According to HSE06 hybrid DFT, Sr3GaN3 (P63/m) has a calculated energy band gap of 1.4 eV.

According to HSE06 hybrid DFT, LiCu3O2 (Pccm) has a calculated energy band gap of 2.2 eV.

At the an optimally tuned hybrid with spin-orbit coupling level, In3O3(BO3) (R3) shows a calculated energy band gap of 3.1 eV.

According to r2SCAN meta-GGA, ScMoTcOs (F-43m) has a calculated energy band gap of 0.0 eV.

According to r2SCAN+rVV10, Rb2PtH3I3 (P31m) has a calculated energy band gap of 3.4 eV.

At the HSE06 hybrid DFT level, Tl2SeCl6 (Fm-3m) shows a calculated energy band gap of 3.0 eV.

At the r2SCAN meta-GGA level, PtSnTe (Pca21) shows a calculated energy band gap of 0.1 eV.

According to HSE06 hybrid DFT, Bi2B3N3Te4 (P321) has a calculated energy band gap of 0.7 eV.